Calculated properties

B3LYP-D4/C-PCM run on the second intermediate in the aqueous cleavage of the Ge-Ge bond of GeH(GeH3)F-GeH3 (a cluster model of germanium) by OH⁻, 3 further explicit waters, etchant at 1 mol/L, associative path; at this point: with the bond broken and a new group on the center finished: r(Ge–Ge_leaving) = 4.191 Å, length of the new Ge-O bond = 1.797 Å, angle θ between the newly formed bond and the bond to the leaving group (LG) = 50 degrees
B3LYP-D4/C-PCM run on first transition state in the aqueous cleavage of the Ge-Ge bond of Ge(OH)3-GeH3 (a cluster model of germanium) by water, 3 further explicit waters, in pure water, associative path; at this point: Ge-O forms and 2 H transfers finished: r(Ge–Ge_leaving) = 2.446 Å, magnitude of the imaginary frequency ν‡ = 724 cm-1, bond-forming Ge–O distance = 1.980 Å, angle of the bond being formed to the leaving-group bond = 91 degrees
B3LYP-D4/C-PCM run on transition state in the aqueous oxidation of the Ge-Ge bond of GeH2(GeH3)-GeH3 (a cluster model of germanium) by H2O2 with H3O⁺, 3 further explicit waters, etchant at 1 mol/L, its parts already together, one-step oxidation; at this point: 2 Ge-O bonds form, Ge-Ge breaks, O-O breaks and H transfer finished: r(Ge–Ge_leaving) = 2.567 Å, magnitude of the imaginary frequency ν‡ = 559 cm-1, bond-forming Ge–O distance = 2.484 Å, angle of the bond being formed to the leaving-group bond = 59 degrees
B3LYP-D4/C-PCM run on the first transition state in the aqueous cleavage of the Ge-Ge bond of Ge(OGeH3)3-GeH3 (a cluster model of germanium under its native oxide) by water, 3 further explicit waters, in pure water, associative path; at this point: Ge-O forms and 2 H transfers finished: r(Ge–Ge_leaving) = 2.441 Å, magnitude of the imaginary frequency ν‡ = 741 cm-1, bond-forming Ge–O distance = 2.019 Å, angle of the bond being formed to the leaving-group bond = 92 degrees
B3LYP-D4/C-PCM run on sixth transition state in the aqueous oxidation of the Ge-Ge bond of GeF3-GeH3 (a cluster model of germanium) by HO2⁻, 3 further explicit waters, etchant at 1 mol/L, multistep oxidation; at this point: Ge-O forms, Ge-Ge breaks and Ge-O breaks finished: r(Ge–Ge_leaving) = 2.558 Å, magnitude of the imaginary frequency ν‡ = 79 cm-1
B3LYP-D4/C-PCM run on first transition state in the aqueous cleavage of the Ge-Ge bond of Ge(GeH3)(SiH3)(OH)-GeH3 (a cluster model of SiGe) by F⁻, 3 further explicit waters, etchant at 1 mol/L, direct path with no adduct; at this point: Ge-F forms and Ge-Ge breaks (remark: the vibrations don't confirm a saddle) finished: r(Ge–Ge_leaving) = 3.189 Å, magnitude of the imaginary frequency ν‡ = 27 cm-1, bond-forming Ge–F distance = 1.851 Å, angle of the bond being formed to the leaving-group bond = 74 degrees
B3LYP-D4/C-PCM run on first transition state in the aqueous cleavage of the Ge-Ge bond of GeH(SiH3)2-GeH3 (a cluster model of SiGe) by OH⁻, 3 further explicit waters, etchant at 1 mol/L, direct path with no adduct; at this point: Ge-O forms, Ge-Ge breaks and H transfer finished: r(Ge–Ge_leaving) = 2.675 Å, magnitude of the imaginary frequency ν‡ = 57 cm-1, bond-forming Ge–O distance = 2.152 Å, angle of the bond being formed to the leaving-group bond = 173 degrees
B3LYP-D4/C-PCM run on the intermediate in the aqueous cleavage of the Ge-Ge bond of GeH(SiH3)2-GeH3 (a cluster model of SiGe) by OH⁻, 3 further explicit waters, etchant at 1 mol/L, direct path with no adduct; at this point: with the bond broken and a new group on the center finished: r(Ge–Ge_leaving) = 3.108 Å, length of the new Ge-O bond = 1.932 Å, angle θ between the newly formed bond and the bond to the leaving group (LG) = 175 degrees
B3LYP-D4/C-PCM run on second transition state in the aqueous cleavage of the Ge-Ge bond of GeH2(GeH3)-GeH3 (a cluster model of germanium) by HO2⁻ (keeping its O-O bond), 3 further explicit waters, etchant at 1 mol/L, direct path with no adduct; at this point: H transfer finished: r(Ge–Ge_leaving) = 4.682 Å, magnitude of the imaginary frequency ν‡ = 1264 cm-1
B3LYP-D4/C-PCM run on second transition state in the aqueous cleavage of the Ge-Ge bond of Ge(OH)2-Ge on an edge of a ten-atom cage cut from germanium and capped with H, as on a (100) face (a cluster model of germanium) by HF, 3 further explicit waters, etchant at 1 mol/L, associative path; at this point: Ge-Ge breaks finished: r(Ge–Ge_leaving) = 3.573 Å, magnitude of the imaginary frequency ν‡ = 51 cm-1
B3LYP-D4/C-PCM run on first intermediate in the aqueous cleavage of the Ge-Ge bond of GeH2F-GeH3 (a cluster model of germanium) by water, 3 further explicit waters, in pure water, associative path; at this point: adduct finished: r(Ge–Ge_leaving) = 2.436 Å, length of the new Ge-O bond = 2.082 Å, angle θ between the newly formed bond and the bond to the leaving group (LG) = 89 degrees
B3LYP-D4/C-PCM run on first transition state in the aqueous cleavage of the Ge-Ge bond of Ge(OH)3-GeH3 (a cluster model of germanium) by HF, 3 further explicit waters, etchant at 1 mol/L, associative path; at this point: Ge-F forms and H transfer finished: r(Ge–Ge_leaving) = 2.430 Å, magnitude of the imaginary frequency ν‡ = 127 cm-1, bond-forming Ge–F distance = 2.371 Å, angle of the bond being formed to the leaving-group bond = 76 degrees
B3LYP-D4/C-PCM run on third transition state in the aqueous cleavage of the Ge-Ge bond of Ge(OGeH3)3-GeH3 (a cluster model of germanium under its native oxide) by OH⁻, 3 further explicit waters, etchant at 1 mol/L, associative path; at this point: H transfer finished: r(Ge–Ge_leaving) = 4.068 Å, magnitude of the imaginary frequency ν‡ = 1411 cm-1
B3LYP-D4/C-PCM run on third transition state in the aqueous cleavage of the Ge-Ge bond of GeH2(OH)-GeH3 (a cluster model of germanium) by OH⁻, 3 further explicit waters, etchant at 1 mol/L, associative path; at this point: H transfer finished: r(Ge–Ge_leaving) = 4.176 Å, magnitude of the imaginary frequency ν‡ = 1338 cm-1
B3LYP-D4/C-PCM run on first transition state in the aqueous cleavage of the Ge-Ge bond of GeH(OH)2-GeH3 (a cluster model of germanium) by HF, 3 further explicit waters, etchant at 1 mol/L, associative path; at this point: Ge-F forms and 2 H transfers finished: r(Ge–Ge_leaving) = 2.431 Å, magnitude of the imaginary frequency ν‡ = 670 cm-1, bond-forming Ge–F distance = 2.284 Å, angle of the bond being formed to the leaving-group bond = 81 degrees
B3LYP-D4/C-PCM run on first transition state in the aqueous cleavage of the Ge-Ge bond of Ge(GeH3)(OH)2-GeH3 (a cluster model of germanium) by water (helped by NH3), 3 further explicit waters, etchant at 1 mol/L, associative path; at this point: Ge-O forms and H transfer finished: r(Ge–Ge_leaving) = 2.443 Å, magnitude of the imaginary frequency ν‡ = 911 cm-1, bond-forming Ge–O distance = 2.184 Å, angle of the bond being formed to the leaving-group bond = 86 degrees
B3LYP-D4/C-PCM run on third transition state in the aqueous cleavage of the Ge-Ge bond of GeHF2-GeH3 (a cluster model of germanium) by HF, 3 further explicit waters, etchant at 1 mol/L, associative path; at this point: H transfer finished: r(Ge–Ge_leaving) = 4.052 Å, magnitude of the imaginary frequency ν‡ = 494 cm-1
B3LYP-D4/C-PCM run on the second transition state in the aqueous cleavage of the Ge-Ge bond of GeH2(GeH3)-GeH3 (a cluster model of germanium) by OH⁻ with N(CH3)4⁺, 3 further explicit waters, etchant at 1 mol/L, its parts already together, direct path with no adduct; at this point: H transfer finished: r(Ge–Ge_leaving) = 4.204 Å, magnitude of the imaginary frequency ν‡ = 1334 cm-1
B3LYP-D4/C-PCM run on first transition state in the aqueous oxidation of the Ge-Ge bond of GeH(GeH3)(OH)-GeH3 (a cluster model of germanium) by H2O2, 3 further explicit waters, etchant at 1 mol/L, multistep oxidation; at this point: Ge-O forms and 2 H transfers finished: r(Ge–Ge_leaving) = 2.433 Å, magnitude of the imaginary frequency ν‡ = 400 cm-1, bond-forming Ge–O distance = 2.417 Å, angle of the bond being formed to the leaving-group bond = 84 degrees
B3LYP-D4/C-PCM run on aqueous GeH(OH)2-GeH3, before any attack on the bond shown by the dash finished: r(Ge–Ge_leaving) = 2.439 Å
B3LYP-D4/C-PCM run on intermediate in the aqueous cleavage of the Ge-Ge bond of Ge(GeH3)2(OH)-GeH3 (a cluster model of germanium) by water, 3 further explicit waters, in pure water, direct path with no adduct; at this point: with the bond broken and a new group on the center finished: r(Ge–Ge_leaving) = 4.240 Å